Calculated properties

* YRh2GeSi (I4mm): r²SCAN unscreened plasma energy ħω_pl 4.2 eV, Fermi velocity v_F (rms) 0.47 ×10⁶ m/s, D(E_F) including both spins 0.51 per eV per atom, λ_ep 0.38, transport EPC parameter 0.39, phonon energy at which the cumulative transport electron-phonon coupling reaches half its total 17 meV
* Pt5AlP (P4/mmm): r²SCAN unscreened plasma energy ħω_pl 3.0 eV, Fermi velocity v_F (rms) 0.65 ×10⁶ m/s, logarithmic moment ω_ln of the Eliashberg function 10 meV, Allen–Dynes root-mean-square phonon frequency ω_2 18 meV, Eliashberg function moment 2∫ω α²F(ω) dω 47 meV², median phonon energy weighted by α²F(ω)/ω 9.4 meV